Calculated properties

Formula  Space group  Method  Mean atomic volume [Å³ per atom]
orthorhombic SnHg$_{2}$Cd$_{2}$S$_{5}$  #44  r2SCAN-L  27.6
cubic Mg$_{2}$AuCu  #225  GGA-PBEsol  16.2